First-principles data

r2SCAN run on low quartz (silicon dioxide), nearest-neighbor Hᵢ–Ge_{Si} pair, ground-state structure at each charge state q (remark: not checked against measurements) finished: (−1/+1) charge transition level above the VBM = 3.82 eV, linear pressure coefficient of ε(+1/-1) − E_VBM = 109 meV/GPa, pressure coefficient of the depth of the (+1/-1) charge transition level below the conduction band edge = -16 meV/GPa